DFT results

1. AlLiNaF5 (space group C2/c, no. 15): DFT (r2SCAN) formation energy per atom -3.51 eV per atom
2. ZrRh2Sb (space group P63/mmc, no. 194): DFT (r2SCAN) formation energy per atom -0.82 eV per atom
3. Cs2N3I (space group P4/mbm, no. 127): r2SCAN+rVV10 formation energy per atom -0.78 eV per atom
4. Ir2Ta (space group I41/amd, no. 141): DFT (r2SCAN) formation energy per atom -0.72 eV per atom
5. Nb2TiSr3O9 (space group P-3m1, no. 164): r2SCAN+U formation energy per atom -3.28 eV per atom
6. WRb2I2Cl4 (space group I4/mmm, no. 139): r2SCAN+U+rVV10 formation energy per atom -1.40 eV per atom
7. VP2O7 (space group P-1): r2SCAN+U formation energy per atom -2.46 eV per atom
8. Er5Si3C (space group P63/mcm, no. 193): DFT (r2SCAN) formation energy per atom -0.75 eV per atom
9. ZnZr2Sc (space group P4mm, no. 99): DFT (r2SCAN) formation energy per atom -0.16 eV per atom
10. In4PdBa (space group Pmma, no. 51): DFT (r2SCAN) formation energy per atom -0.54 eV per atom
11. BiSn3Pd4La2 (space group P-4m2, no. 115): DFT (r2SCAN) formation energy per atom -0.81 eV per atom
12. Li2MnCr2Ti2P6O24 (space group P-1, no. 2): r2SCAN+U formation energy per atom -2.66 eV per atom
13. ThAg6F12 (space group R-3, no. 148): DFT (r2SCAN) formation energy per atom -2.01 eV per atom
14. PdAgCsCl6 (space group P312, no. 149): r2SCAN+rVV10 formation energy per atom -1.01 eV per atom
15. ZnPtRuNb (space group I-4m2, no. 119): DFT (r2SCAN) formation energy per atom -0.51 eV per atom
16. InNi2Er2 (space group Cmmm, no. 65): DFT (r2SCAN) formation energy per atom -0.59 eV per atom